{"compound": "amorphous Ga-Zn oxide (Ga:Zn = 5:1)", "system": "Ga atom (bonded to 4 O; 3.35 Å from the defect) at an O vacancy (charge 0; the missing O was bonded to 2 Ga and 1 Zn; nearest metals Ga at 1.6 Å, Ga at 1.8 Å, Zn at 2.5 Å, Ga at 3.0 Å and Ga at 3.3 Å)", "method": "r2SCAN", "remark": "not checked against measurements; a learned potential made the glass; with the core hole its sign may differ", "initial-state Ga 1s core-level binding energy shift relative to the Ga average in the defect-free film [eV]": 0.13, "Ga 1s binding energy shift in the initial-state approximation, relative to the same atom without the defect [eV]": -0.02}
{"compound": "Ga2O3 (amorphous)", "system": "Ga atom (bonded to 4 O; 3.30 Å from the defect) at an O vacancy (charge 0; the missing O was bonded to 3 Ga; nearest metals Ga at 1.5 Å, Ga at 1.6 Å, Ga at 2.5 Å, Ga at 3.3 Å and Ga at 3.3 Å)", "method": "r2SCAN", "remark": "not checked against measurements; a learned potential made the glass; with the core hole its sign may differ", "initial-state Ga 1s core-level binding energy shift relative to the Ga average in the defect-free film [eV]": 0.13, "Ga 1s binding energy shift in the initial-state approximation, relative to the same atom without the defect [eV]": 0.17}
{"compound": "InGaZnO4 (amorphous)", "system": "Ga atom (bonded to 5 O; 3.80 Å from the defect) at an O vacancy holding one H (charge -1; as H on metal; the missing O was bonded to 1 In, 1 Ga and 1 Zn; nearest metals In at 1.9 Å, Ga at 2.1 Å, Zn at 2.1 Å, Ga at 2.8 Å and Ga at 3.2 Å)", "method": "r2SCAN", "remark": "not checked against measurements; a learned potential made the glass; it may ionize in a larger cell; metals trap two of the electrons, and in HSE06 such forms are almost never as stable as charge +1; without the cell's charged background, about 0.2 eV higher per unit of positive charge; with the core hole its sign may differ", "initial-state Ga 1s core-level binding energy shift relative to the Ga average in the defect-free film [eV]": -0.19, "Ga 1s binding energy shift in the initial-state approximation, relative to the same atom without the defect [eV]": 0.03}
{"compound": "non-crystalline In–Ga–Zn oxide with [In]:[Ga]:[Zn] = 2:2:1", "system": "Ga atom (bonded to 4 O; 3.49 Å from the defect) at interstitial H (charge +1; as a hydroxyl; nearest metals Ga at 2.3 Å, Ga at 2.5 Å, Ga at 2.6 Å, In at 2.7 Å and In at 3.5 Å)", "method": "r2SCAN", "remark": "not checked against measurements; a learned potential made the glass; includes a lasting rearrangement of the glass; without the cell's charged background, about 0.2 eV higher per unit of positive charge; with the core hole its sign may differ", "initial-state Ga 1s core-level binding energy shift relative to the Ga average in the defect-free film [eV]": -0.04, "Ga 1s binding energy shift in the initial-state approximation, relative to the same atom without the defect [eV]": 0.02}
{"compound": "non-crystalline In–Ga–Zn oxide with [In]:[Ga]:[Zn] = 4:2:3", "system": "Ga atom (bonded to 4 O; 3.07 Å from the defect) at interstitial H (charge -1; as a hydroxyl; nearest metals Zn at 2.5 Å, Zn at 2.5 Å, In at 2.6 Å, In at 2.9 Å and In at 3.0 Å)", "method": "r2SCAN", "remark": "not checked against measurements; a learned potential made the glass; it may ionize in a larger cell; metals trap two of the electrons, and in HSE06 such forms are almost never as stable as charge +1; without the cell's charged background, about 0.2 eV higher per unit of positive charge; with the core hole its sign may differ", "initial-state Ga 1s core-level binding energy shift relative to the Ga average in the defect-free film [eV]": 0.05, "Ga 1s binding energy shift in the initial-state approximation, relative to the same atom without the defect [eV]": 0.11}
{"compound": "amorphous InGaO_x (In/Ga = 2/1)", "system": "Ga atom (bonded to 6 O; 3.96 Å from the defect) at interstitial H (charge -1; as H on metal; nearest metals In at 1.8 Å, In at 2.2 Å, Ga at 2.3 Å, In at 2.6 Å and Ga at 3.5 Å)", "method": "r2SCAN", "remark": "not checked against measurements; a learned potential made the glass; usually not the lowest form at this charge; without the cell's charged background, about 0.2 eV higher per unit of positive charge; with the core hole its sign may differ", "initial-state Ga 1s core-level binding energy shift relative to the Ga average in the defect-free film [eV]": -0.17, "Ga 1s binding energy shift in the initial-state approximation, relative to the same atom without the defect [eV]": -0.06}
{"compound": "non-crystalline In–Ga–Zn oxide with [In]:[Ga]:[Zn] = 1:2:1", "system": "Ga atom (bonded to 5 O; 2.45 Å from the defect) at interstitial H (charge -1; as a hydroxyl; nearest metals Zn at 2.3 Å, Ga at 2.4 Å, Zn at 2.9 Å, In at 2.9 Å and Ga at 3.0 Å)", "method": "r2SCAN", "remark": "not checked against measurements; a learned potential made the glass; metals trap two of the electrons, and in HSE06 such forms are almost never as stable as charge +1; includes a lasting rearrangement of the glass; without the cell's charged background, about 0.2 eV higher per unit of positive charge; with the core hole its sign may differ", "initial-state Ga 1s core-level binding energy shift relative to the Ga average in the defect-free film [eV]": -0.28, "Ga 1s binding energy shift in the initial-state approximation, relative to the same atom without the defect [eV]": 0.02}
{"compound": "non-crystalline In–Ga–Zn oxide with [In]:[Ga]:[Zn] = 1:4:1", "system": "Ga atom (bonded to 4 O; 2.00 Å from the defect) at an O vacancy (charge +2; the missing O was bonded to 3 Ga; nearest metals Ga at 2.0 Å, Ga at 2.1 Å, Ga at 2.2 Å, Ga at 2.9 Å and Ga at 3.5 Å)", "method": "r2SCAN", "remark": "not checked against measurements; a learned potential made the glass; includes a lasting rearrangement of the glass; without the cell's charged background, about 0.2 eV higher per unit of positive charge; with the core hole its sign may differ", "initial-state Ga 1s core-level binding energy shift relative to the Ga average in the defect-free film [eV]": 0.34, "Ga 1s binding energy shift in the initial-state approximation, relative to the same atom without the defect [eV]": 0.62}
{"compound": "amorphous InGaO_x (In/Ga = 1/1)", "system": "Ga atom (bonded to 4 O; 3.78 Å from the defect) at an O vacancy holding one H (charge +1; as H on metal; the missing O was bonded to 3 In; nearest metals In at 2.0 Å, In at 2.2 Å, In at 2.5 Å, Ga at 3.4 Å and In at 3.4 Å)", "method": "r2SCAN", "remark": "not checked against measurements; a learned potential made the glass; without the cell's charged background, about 0.2 eV higher per unit of positive charge; with the core hole its sign may differ", "initial-state Ga 1s core-level binding energy shift relative to the Ga average in the defect-free film [eV]": 0.22, "Ga 1s binding energy shift in the initial-state approximation, relative to the same atom without the defect [eV]": 0.07}
{"compound": "amorphous In-Ga-Zn oxide (In:Ga:Zn = 1:3:2)", "system": "Ga atom (bonded to 4 O; 2.63 Å from the defect) at an O vacancy holding one H (charge -1; as H on metal; the missing O was bonded to 1 In and 3 Ga; nearest metals Ga at 1.8 Å, Ga at 2.2 Å, In at 2.2 Å, Ga at 2.4 Å and Ga at 3.0 Å)", "method": "r2SCAN", "remark": "not checked against measurements; a learned potential made the glass; metals trap two of the electrons, and in HSE06 such forms are almost never as stable as charge +1; includes a lasting rearrangement of the glass; without the cell's charged background, about 0.2 eV higher per unit of positive charge; with the core hole its sign may differ", "initial-state Ga 1s core-level binding energy shift relative to the Ga average in the defect-free film [eV]": 0.36, "Ga 1s binding energy shift in the initial-state approximation, relative to the same atom without the defect [eV]": 0.04}
{"compound": "non-crystalline In–Ga–Zn oxide with [In]:[Ga]:[Zn] = 1:1:2", "system": "Ga atom (neighbours O at 1.81, 1.88 and 1.88 Å; H at 1.56 Å; nearest metal Zn at 2.71 Å; 1.56 Å from the defect) at interstitial H (charge -1; as H on metal; nearest metals Ga at 1.6 Å, Zn at 1.9 Å, Zn at 2.3 Å, In at 3.0 Å and Zn at 3.2 Å)", "method": "r2SCAN", "remark": "not checked against measurements; a learned potential made the glass; usually not the lowest form at this charge; includes a lasting rearrangement of the glass; without the cell's charged background, about 0.2 eV higher per unit of positive charge; with the core hole its sign may differ", "initial-state Ga 1s core-level binding energy shift relative to the Ga average in the defect-free film [eV]": 0.36, "Ga 1s binding energy shift in the initial-state approximation, relative to the same atom without the defect [eV]": -0.19}
{"compound": "non-crystalline In–Ga–Zn oxide with [In]:[Ga]:[Zn] = 1:1:4", "system": "Ga atom (bonded to 4 O; 3.19 Å from the defect) at an O vacancy (charge +2; the missing O was bonded to 1 Ga and 3 Zn; nearest metals Zn at 1.8 Å, Zn at 2.3 Å, Zn at 2.3 Å, Ga at 2.3 Å and Ga at 3.2 Å)", "method": "r2SCAN", "remark": "not checked against measurements; a learned potential made the glass; includes a lasting rearrangement of the glass; without the cell's charged background, about 0.2 eV higher per unit of positive charge; with the core hole its sign may differ", "initial-state Ga 1s core-level binding energy shift relative to the Ga average in the defect-free film [eV]": -0.28, "Ga 1s binding energy shift in the initial-state approximation, relative to the same atom without the defect [eV]": -0.34}
{"compound": "amorphous Ga-Zn oxide (Ga:Zn = 1:1)", "system": "Ga atom (bonded to 4 O; 3.22 Å from the defect) at interstitial H (charge -1; as a hydroxyl; nearest metals Zn at 2.3 Å, Ga at 2.3 Å, Ga at 2.5 Å, Ga at 3.2 Å and Zn at 3.3 Å)", "method": "r2SCAN", "remark": "not checked against measurements; a learned potential made the glass; it may ionize in a larger cell; metals trap two of the electrons, and in HSE06 such forms are almost never as stable as charge +1; includes a lasting rearrangement of the glass; without the cell's charged background, about 0.2 eV higher per unit of positive charge; with the core hole its sign may differ", "initial-state Ga 1s core-level binding energy shift relative to the Ga average in the defect-free film [eV]": -0.59, "Ga 1s binding energy shift in the initial-state approximation, relative to the same atom without the defect [eV]": -0.44}
{"compound": "non-crystalline In–Ga–Zn oxide with [In]:[Ga]:[Zn] = 1:3:6", "system": "Ga atom (with a share of the trapped electrons; neighbours O at 1.82, 1.90 and 1.92 Å; nearest metal Ga at 2.36 Å; 2.64 Å from the defect) at an O vacancy (charge 0; the missing O was bonded to 1 Ga and 3 Zn; nearest metals Zn at 2.1 Å, Zn at 2.1 Å, Zn at 2.5 Å, Ga at 2.6 Å and Ga at 3.1 Å)", "method": "r2SCAN", "remark": "not checked against measurements; a learned potential made the glass; with the core hole its sign may differ", "initial-state Ga 1s core-level binding energy shift relative to the Ga average in the defect-free film [eV]": -0.10, "Ga 1s binding energy shift in the initial-state approximation, relative to the same atom without the defect [eV]": -0.14}
{"compound": "amorphous InGaO_x (In/Ga = 1/2)", "system": "Ga atom (bonded to 5 O and 1 H; to 5 O without the defect; 1.84 Å from the defect) at an O vacancy holding one H (charge -1; as H on metal; the missing O was bonded to 2 In and 2 Ga; nearest metals Ga at 1.9 Å, Ga at 2.4 Å, In at 2.5 Å, In at 2.6 Å and In at 2.7 Å)", "method": "r2SCAN", "remark": "not checked against measurements; a learned potential made the glass; metals trap two of the electrons, and in HSE06 such forms are almost never as stable as charge +1; without the cell's charged background, about 0.2 eV higher per unit of positive charge; with the core hole its sign may differ", "initial-state Ga 1s core-level binding energy shift relative to the Ga average in the defect-free film [eV]": -0.11, "Ga 1s binding energy shift in the initial-state approximation, relative to the same atom without the defect [eV]": 0.13}
{"compound": "amorphous InGaO_x (In/Ga = 1/5)", "system": "Ga atom (bonded to 6 O; 3.60 Å from the defect) at interstitial H (charge -1; as H on metal; nearest metals Ga at 1.7 Å, In at 2.0 Å, Ga at 3.1 Å, Ga at 3.2 Å and Ga at 3.2 Å)", "method": "r2SCAN", "remark": "not checked against measurements; a learned potential made the glass; usually not the lowest form at this charge; includes a lasting rearrangement of the glass; without the cell's charged background, about 0.2 eV higher per unit of positive charge; with the core hole its sign may differ", "initial-state Ga 1s core-level binding energy shift relative to the Ga average in the defect-free film [eV]": -0.61, "Ga 1s binding energy shift in the initial-state approximation, relative to the same atom without the defect [eV]": -0.21}